Crystal  Symmetry  System  Method  Electronic DOS in a window of about ±0.4 eV centered on the Fermi energy [states/eV per atom]
aluminum diboride  P6/mmm  Zr_{Al}, 1 in 18  DFT-r2SCAN  0.104
TiCu2  Cmcm  (100) facet, 3.9 Å film  DFT-HSE06  0.760
B2 cobalt aluminide  Pm-3m  Hf_{Al}, 3.7% Hf  r²SCAN+rVV10  0.483
ordered Hf0.6Ti0.4C  Immm  -  DFT-r2SCAN  0.135